First-principles data

formula & space group & functional & shortest Mg–O distance [Å] & shortest Zn–O distance [Å] \\
\hline
MgZn$_{2}$O$_{3}$ & Cc, no. 9 & r2SCAN meta-GGA & 1.96 & 1.97 \\